First-principles data

r2SCAN+rVV10 predicts that rhombohedral KIrTe2 in R-3m has a formation energy per atom of -0.62 eV per atom.
RPBE predicts that the (010) surface plane of orthorhombic CaAgAl2 in Cmcm has a ΔE_ads of undissociated N2 at the RPBE level of -0.18 eV.
r2SCAN+rVV10 gives orthorhombic vanadium(II) sulfide in Pmmn a maximum on-site magnetic moment of 2.31 μ_B, a volume magnetization μ_0M of 0.00 T and an energy of the lowest non-ferromagnetic order relative to the ferromagnetic state of -263 meV per magnetic atom.
DFT (r2SCAN) predicts that Ni2Al2Si in P3m1 has a magnetic moment of 0.00 μ_B/atom.